[rev-vdW-DF2] monoclinic KAsSeS (Cm): calculated Eg = 0.45 eV
[HSE] tetragonal MgBeF4 (I-4): ΔEf = -3.49 eV per atom
[r2SCAN+U] monoclinic CaLaV2O6 (P21): V/N = 11.5 Å^3/atom
[r2SCAN+rVV10] tetragonal LaNi4Sn2 (I4/mcm): crystal density = 8.77 g/cm³, E_hull (compound itself excluded from the hull) = 2 meV/atom, cohesive energy Ec = 4.83 eV per atom, total DOS at the Fermi energy = 0.55 per eV per atom
[GGA-PBE] Zr4Os3Cl2 (I4/mmm): magnetic moment per atom = 0.00 Bohr magnetons per atom
[r²SCAN] monoclinic CrO(AsO4) (Cc): ΔEf = -1.53 eV per atom
[r2SCAN+U] Cs2CoPdF6 (P4/mmm): maximum magnetic moment on an individual atom = 2.63 Bohr magnetons, energetic preference for ferromagnetism over the lowest-lying alternative ordering = -180 meV per magnetic atom
[GGA-PBE] cubic RbBF4 (rubidium tetrafluoroborate) (P-43m): crystal density = 2.54 g/cm³, E_hull (compound itself excluded from the hull) = 44 meV/atom, cohesive energy Ec = 4.93 eV per atom